Computed values

Compound  Functional  Result
H|Si1Ge3|Cl at +0.25% strain with 12.5×10¹² holes per cm²  r²SCAN  Stark shift of the band gap -114 meV
CN|Si4|CN at −0.48% strain with 25×10¹² holes per cm²  VASP (PBE, rigid bands)  Stark shift of the band gap -36 meV; gate bias voltage -6.38 V; capacitance-equivalent oxide thickness 1.82 nm
H|Ge1Si1|Cl at −2.9% strain with 16.5×10¹² holes per cm²  r²SCAN  Stark shift of the band gap 44 meV
Cl|Si1Ge4Si1|NC at +2% strain with 24.5×10¹² holes per cm²  VASP (PBE, rigid bands)  Stark shift of the band gap -45 meV; gate bias voltage -2.67 V; capacitance-equivalent oxide thickness 1.71 nm
electron-doped CN/Si₁Ge₁/H (ns = 1.5×10¹³ cm⁻²)  Ours   (LDA, charged gate)  Stark shift of the band gap -12 meV; gate bias voltage -2.21 V; capacitance-equivalent oxide thickness 1.72 nm
Br|Si4|Br with 12.5×10¹² holes per cm²  VASP (PBE, rigid bands)  Stark shift of the band gap -52 meV; gate bias voltage -1.57 V; capacitance-equivalent oxide thickness 1.53 nm
H/Si₄/H slab under 2.5% compressive strain at an electron density of 2.2×10¹³ cm⁻²  VASP (PBE, rigid bands)  Stark shift of the band gap -27 meV; gate bias voltage 2.72 V; capacitance-equivalent oxide thickness 1.74 nm
Br|Si5|H at +2.1% strain with 4×10¹² holes per cm²  Ours   (LDA, rigid bands)  Stark shift of the band gap 21 meV; gate bias voltage -1.36 V; capacitance-equivalent oxide thickness 1.71 nm
H|Ge1Si2|H at +3% strain with 12.5×10¹² electrons per cm²  Ours   (LDA, rigid bands)  Stark shift of the band gap 20 meV; gate bias voltage 1.32 V; capacitance-equivalent oxide thickness 1.74 nm
1.5% tensile-strained F/Si₄/H film with a sheet electron concentration of 16×10¹² cm⁻²  Quantum ESPRESSO (PBE, charged gate)  Stark shift of the band gap 27 meV
CN|Si5|CH3 at −1% strain with 22×10¹² electrons per cm²  r²SCAN  Stark shift of the band gap -69 meV
H|Ge2Si1|H at +1% strain with 6×10¹² electrons per cm²  Ours   (LDA, rigid bands)  Stark shift of the band gap 14 meV; capacitance-equivalent oxide thickness 2.18 nm
F|Si1Ge2Si1|NC at −2% strain with 10.5×10¹² holes per cm²  Quantum ESPRESSO (PBE, charged gate)  Stark shift of the band gap -35 meV; gate bias voltage -2.39 V; capacitance-equivalent oxide thickness 1.89 nm
Cl|Si2Ge2Si2|NC at +1.5% strain with 16×10¹² holes per cm²  VASP (PBE, rigid bands)  Stark shift of the band gap -117 meV; gate bias voltage -1.95 V; capacitance-equivalent oxide thickness 1.71 nm
H/Ge₁Si₁Ge₃/H slab under 2.5% compressive strain with an electron density of 1.5×10¹³ cm⁻²  VASP (PBE, rigid bands)  Stark shift of the band gap -106 meV
CH₃–Ge₂–H film stretched by 1.5% with a 2D hole density of 8.5×10¹²/cm²  Quantum ESPRESSO (PBE, charged gate)  Stark shift of the band gap 10 meV; gate bias voltage 0.0710 V; capacitance-equivalent oxide thickness 1.70 nm